Calculated properties

[r²SCAN] Sc3Ni20P6 (Fm-3m): unscreened Drude plasma energy = 1.99 eV, energy of the lowest plasmon mode = 19.92 eV, solar absorptance of an opaque sample = 44 %, luminous transmittance T_lum for a 10 nm thin film = 23 %, ⟨ε2^inter⟩ (800–2500 nm) = 42
[r²SCAN] LiSiBO4 (I-4): electron effective mass = 0.58 m_0
[r2SCAN+U] Tl3CdFe2F9 (C2): formation energy from the elements = -2.3 eV atom⁻¹
[r²SCAN] TaNb2In (Cmmm): bulk modulus = 157 GPa
[r2SCAN+rVV10] RbSc5Te8 (C2/m): elastic stiffness constant C46 = 5.6 GPa
[r2SCAN+rVV10] Tl3YU2Te6 (C2/m): net magnetic moment μ = 0.0 μB/atom
[r2SCAN+rVV10] LiBiI4 (P2/m): electron effective mass = 0.39 m_0
[r²SCAN] CsMg(NH)(NH2) (Pnma): calculated band gap = 2.4 eV